Calculated properties

formula  space group  theory  field gradient Vzz (Cu) [×10²¹ V/m²]  field gradient's asymmetry (Cu)  quadrupole coupling size (Cu) [MHz]  highest NQR line (Cu) [MHz]  field gradient Vzz (Sc) [×10²¹ V/m²]  field gradient's asymmetry (Sc)
CuF₅Sc  C2/c, monoclinic  r²SCAN+U  -22.1  0.34  117  59.9  -2.18  0.13